Simulation summary

## orthorhombic Zr5Ge2Sb (Fmmm), neutral point defect Zr(i), 32-atom host supercell, chemical potentials taken from the elemental phases
PET-MAD-S 1.6 (machine-learned potential) results
E_f: 4.21 eV

## hexagonal Mg3Ir2RhIn3 (P-62m), neutral point defect In(Ir), 27-atom host supercell, chemical potentials taken from the elemental phases
PET-OMat-S (machine-learned potential) results
E_f: 0.40 eV

## monoclinic Al2BP3 (Cm), neutral point defect Al(P) (site 2 of 6), 72-atom host supercell, chemical potentials taken from the elemental phases
SCAN results
remark: doubtful: it includes the strain energy of another functional's geometry
E_f: 2.92 eV

## trigonal Cd3ZnS4 (P3m1), neutral point defect V(S) (site 2 of 8), 48-atom host supercell, chemical potentials taken from the elemental phases
WC results
remark: doubtful: it includes the strain energy of another functional's geometry
E_f: 3.24 eV

## trigonal YSc3In2N6 (P-3m1), neutral point defect V(N) (next to 3 In and 3 Sc), 36-atom host supercell, chemical potentials taken from the elemental phases
r²SCAN results
E_f: 2.63 eV

## orthorhombic W4MoSi10 (Immm), neutral point defect V(Si) (next to 1 Mo, 5 Si and 4 W), 30-atom host supercell, chemical potentials taken from the elemental phases
GGA-PBEsol results
E_f: 2.92 eV

## Al7P3As4 (R3m), neutral As-on-Al antisite (site 1 of 7), 42-atom cell, from the pure elements
GGA-PBEsol results
E_f: 2.40 eV

## trigonal Ga3Al3P4As2 (P3m1), neutral point defect V(P) (site 1 of 4), 48-atom host supercell, chemical potentials taken from the elemental phases
DFT-LDA results
remark: doubtful: it includes the strain energy of another functional's geometry
E_f: 3.34 eV

## tetragonal Ag5Cu4 (I4mm), neutral point defect V(Ag) (site 1 of 5), in the silver-rich limit, using a cell of 36 atoms
PET-OMat-S (machine-learned potential) results
E_f: 0.65 eV

## Sr2Au (Pnnm), neutral Sr vacancy, 24-atom cell, Au-rich
r²SCAN results
E_f: 1.02 eV

## tetragonal HfMoSi4 (P4/mmm), neutral point defect V(Si) (14-fold site), 24-atom host supercell, chemical potentials taken from the elemental phases
GGA-PBEsol results
remark: doubtful: a label or description may not fit the structure that was computed
E_f: 2.93 eV

## hexagonal Ti2Cl3Br3 (P-62m), neutral point defect V(Ti), 24-atom host supercell, chemical potentials taken from the elemental phases
optB88-vdW results
E_f: 2.48 eV